Calculated properties

We ran r2SCAN on r2SCAN+rVV10 geometries on a surface W atom (bonded to 10 W, and to Cl and Hf of the adsorbate; level with the adsorbate-free surface's top heavy atom) beside reacted HfCp2Cl2 (split into C10H9ClHf (on W), H (on W) and Cl (on W)) on clean W(110) (surface coverage 0.88 nm⁻²) (remark: other products may be lower) and found that its net Bader charge of the tungsten atom in the ground state is 0.01 e and its Bader charge of W with the core hole (hole charge included) is -0.58 e.